When gaseous Cr(CO)5(NH3) (name: amminepentacarbonylchromium) is calculated with ωB97M-V without VV10//ωB97X-D3(BJ) (remark: not checked against measurements), the mean static electronic polarizability ⟨α⟩ is 18.2 Å^3.
When gaseous Ti(CH2tBu)Cl3 (name: trichloro(neopentyl)titanium) is calculated with ωB97M-V without VV10//ωB97X-D3(BJ) (remark: not checked against measurements), the mean static electronic polarizability ⟨α⟩ is 21.2 Å^3.